Computed values

* α-cristobalite SiO2(101) with a single-silanol density of 4.9 nm⁻², band of the Si-O stretch of OH bonded to Hf and Si (one mode per cell) at the reacting site before the step O-HfCl3* + N2H4 → O-HfCl2(NHNH2)* + HCl (earlier: HfCl4 binds at O-H and loses Cl as HCl), simulation cell of 1.6 nm²: rev-vdW-DF2 (remark: not checked against measurements; less sure, as it couples to atoms that were held) infrared intensity (per cell, field normal to the surface) 31 km/mol